Simulation summary

Calculations on Cd2OTe [I-42d, #122] with HSE yield a calculated direct band gap of 0.61 eV. With r²SCAN, we obtain for Li2VF4 (lithium vanadium fluoride) [Imma, #74] a MFP below which phonons contribute 50% of κ_lat at 300 K (r²SCAN, BTE) of 18.9 nm and a τ_4ph⁻¹/τ_tot⁻¹ for heat-carrying modes (r2SCAN-BTE, T = 300 K) of 10.6 %. Calculations on AgSbTe [Pnma, #62] with r²SCAN yield a shear modulus of 11 GPa and a Young's modulus of elasticity of 29 GPa. With HSE, we obtain for silver hexachlororhenate (Ag2ReCl6) [R-3, #148] (remark: without spin-orbit coupling) a minimum direct CB1–CB2 splitting near the CBM (HSE06, up to 5 eV) of 0.10 eV and an in-plane averaged m_e* (HSE06) of 2.61 m_0. With GGA-PBEsol, we obtain for the (100) surface of CaNiIn4 [Cmcm] (no spin) a specific surface energy of 0.92 J m⁻². With r2SCAN+rVV10, for the best-conducting or the mean polarisation, we obtain for Ti3Mo13 intermetallic [C2/m, #12] (remark: above a zero of ε1 at 2.17 eV that is too damped to count) an energy of the first plasmon for the polarisation of highest conductivity or averaged over polarisations of 11.20 eV. Calculations on RaCu2O3 (radium copper oxide) [Cmmm, #65] with Boltzmann equation in r2SCAN+U yield a relative contribution of phonon coherences to the lattice thermal conductivity at 300 K (BTE, r2SCAN+U) of 3.61 % and a mode-averaged phonon linewidth normalized by frequency at 300 K in r2SCAN with a Hubbard U correction of 2.7 %. With phonons alone in r2SCAN, at 300 K, we obtain for LaAgIn5 [P4/mmm] a r2SCAN electron mean free path at 300 K of 6.7 nm. With r²SCAN, we obtain for Fe2Sc2S5 [Cmc21] a shear modulus of 33 GPa and a Young's modulus of elasticity of 88 GPa. Calculations on NaBaNb2O6 (sodium barium niobium oxide) [P4/mmm, #123] (wavelength: 633, thickness: 10) with r²SCAN yield a minimum plasma energy over polarizations of 3.69 eV, an intermediate principal plasma energy normalized to the largest of 0.97, a spectral width of the transparent region above the lowest plasmon frequency of 2.30 eV, a reflectance (633 nm) of 0.00 %, a Q_LSP (−ε′/ε″) at 633 nm of 0.00 and a L* of 20. Calculations on Cu7Ag intermetallic [Pmmm, #47] with r²SCAN yield a density ρ of 9.39 g/cm3, an energy above the lowest-energy combination of other phases of 50 meV atom⁻¹, an E_coh of 3.72 eV per atom and a D(E_F) of 0.27 per eV per atom. With r2SCAN+rVV10, we obtain for Ti2Ge [P63/mmc] a formation enthalpy of -0.63 eV per atom.